{"formula": "indium gallium zinc oxide", "sg": "P2/m, monoclinic", "case": "O-site N paired with Zn-site Li (NO–LiZn), Ga and Zn arranged in rows, defect charge +3, total spin 1/2, O position surrounded by 2 Ga and 2 Zn at an average distance of 1.99 Å, approximate point group C1", "xc": "PBEsol on HSE06 geometries", "spin population summed over all Ga atoms [electrons]": 0.02, "spin population summed over all In atoms [electrons]": 0.02, "spin population summed over all Li atoms [electrons]": 0.03, "spin population summed over all N atoms [electrons]": 0.55, "spin population summed over all O atoms [electrons]": 0.38, "spin population summed over all Zn atoms [electrons]": 0.01}